{"compound": "AlAu2Sn", "space_group": "No. 187", "method": "PBEsol", "DOS near E_F (about ±0.2 eV) [states/eV per atom]": 0.284, "⟨v_F⟩ [10⁵ m/s]": 10.78}
{"compound": "S7SeTaW3", "space_group": "No. 156", "method": "GFN1-xTB (tight binding)", "DOS near E_F (about ±0.4 eV) [states/eV per atom]": 0.262}
{"compound": "Zr2V2S3Se5", "system": "sheet", "method": "PBEsol", "ΔH_f [eV/atom]": -1.05}
{"compound": "Ag3Cu3Sn2", "space_group": "No. 25", "method": "PBEsol", "a-axis lattice constant [Å]": 4.476, "cell length b [Å]": 5.794, "c [Å]": 4.978}